Simulation summary

monoclinic PbCl2 (P2_1/m, no. 11) | B1WC | theoretical band gap 4.35 eV; vs observed: PbCl2 (orthorhombic, Pnma): band gap = 4.86 eV (5 K, from n=1 and n=2 excitons, assumed hydrogenic, exciton series)
orthorhombic Rb3CsBr3I (Amm2, no. 38) | GW (G0W0@HSE06) | theoretical band gap 6.41 eV
Rb2V2Br3Cl3 (Pm) | HSE (remark: not the ground state) | theoretical band gap 3.23 eV
hexagonal Ba3As2Sb (P-62m, no. 189) | WC (remark: doubtful: the gap is so narrow that the bands may be crossed or inverted) | theoretical band gap 0.09 eV
tetragonal InAgAuPd (I-4m2, no. 119), -2.4% biaxial strain in the (100) plane | HSE | theoretical band gap 0.00 eV
Mg2GeSiN4 (I-4) | r²SCAN | theoretical band gap 4.03 eV
triclinic HgZn3Ba4As4 (P1, no. 1) | HSE | theoretical band gap 0.81 eV
1T-HfS2 (P-3m1, no. 164), -1.5% uniaxial strain along [11-20] | GW (G0W0@LDA) | theoretical band gap 1.95 eV; vs observed: unstrained HfS2 (P-3m1): band gap = 1.9 eV
orthorhombic GaAgSeTe (I2_12_12_1, no. 24), on the lattice of AgAlSeTe | HSE | theoretical band gap 1.30 eV
tetragonal ZnCaPN (P4/nmm, no. 129), on the lattice of CaNiPN | LDA | theoretical band gap 0.00 eV
SiTe (Cmc21), -3% biaxial strain in the (010) plane, other dimensions held | GW (G0W0@r2SCAN) | theoretical band gap 1.05 eV; vs observed: unstrained SiTe (amorphous): optical gap = 1.24 eV (mobility edge to mobility edge transition, pump-probe reflectivity)
triclinic Tl2Au2I3Br5 (P1, no. 1) | DD-r2SCANH | theoretical band gap 1.31 eV
cubic PbCl3 (Fm-3m, no. 225) | HISS | theoretical band gap 1.25 eV
rhombohedral GaVF6 (R-3, no. 148), +0.75% biaxial strain in the (0001) plane | LDA+U | theoretical band gap 2.87 eV
orthorhombic Al3Pd3Ag (Imm2, no. 44) | r2SCAN+D3(BJ) | theoretical band gap 0.00 eV
ScKSe2 (R3m) | GGA-PBEsol | theoretical band gap 1.44 eV